Crystal	Symmetry	System	Functional	Remark	Result
C (carbon)	-	two-dimensional (2D) nanosheet, isotropic in-plane strain of +4.8%	PBE	-	energy relative to the unstrained cell 136.4 meV/atom; mean in-plane stress, positive in tension 15.77 N/m
Sr2H2ClBr	P4mm, no. 99	-0.8% axial strain in the [100] direction	PET-MAD-S 1.6+D3(BJ) (machine-learned potential)	-	energy relative to the unstrained cell 0.236 meV/atom; uniaxial stress, positive in tension -0.451 GPa
Mg10TlGa	C2, no. 5	biaxially strained by -1.5% in the (001) plane	LAK	doubtful	energy relative to the unstrained cell 2.231 meV/atom
ordered Zr0.5Ti0.5O2	C2/m, no. 12	-1.5% biaxial strain in (001), no Poisson relaxation	rigid-ion Morse (force field)	-	energy relative to the unstrained cell 8.614 meV/atom; mean in-plane stress, positive in tension -7.452 GPa